Computed values

The reaction HfBr3* + F* + SiBr4(g) → HfBr4* + SiFBr3(g) at the added Hf atom (originally bonded to 6 F) on HfF4(100) with one added HfF4 unit (1.52 nm² cell) was studied in ωB97M-V//r2SCAN+rVV10 (remark: not checked against measurements; a state may be metastable), where its reaction energy of the ligand's uptake equals 0.00 eV. The reaction N(g) → N(surface) on Ru(10-10) slab, initially bare, with N surface coverage of 1.1 atoms per square nanometre (in-plane supercell area: 0.92 nm2) was studied in rev-vdW-DF2//r2SCAN+rVV10 (remark: r2SCAN+rVV10 missed its lab check; r2SCAN+rVV10's magnetism here may be an artefact), where its average reaction energy from zero to this coverage equals -5.90 eV. Within r2SCAN on HSE06 geometries, C on N's site next to S on N's site in BN (F-43m) (charge +1, spin 1/2, about Cs symmetry, nucleus: B with 3 N at 1.54 to 1.55 Å and 1 C at 1.70 Å, 1.7 Å from the atom with the most spin) is found to have a boron-11 quadrupole coupling constant (QCC) of 0.81 MHz and a spin-up minus spin-down electron count in the atom's Voronoi cell of 0.105 electrons. Within PBEsol, the molybdenum adatom on the silicon-terminated (001) face of MoSi2 in the C11b structure (unreconstructed, termination with the lowest surface energy) (remark: the same calculation in r2SCAN missed its lab check on pure metals' adatoms; its lowest form is Mo on Si's site plus Si adatom; this ideal face wouldn't be stable in equilibrium) is found to have a diffusion barrier Em of 1.14 eV, a migration barrier counted from the lowest metastable state on its path of 0.60 eV and a saddle-point energy relative to the unreconstructed defect of 0.50 eV.